First-principles data

compound; symmetry; system; theory; lattice constant a [Å]; lattice constant b [Å]; lattice constant c [Å]; mean distance from the doped site to its nearest neighbour [Å]; change in volume per atom [%]
Cs5Nb2S4Cl9; Immm; Br substituting for Cl (site 2 of 3), 1 in 18; DFT-HSE06; 7.436; 10.56; 16.56; 2.808; 0.624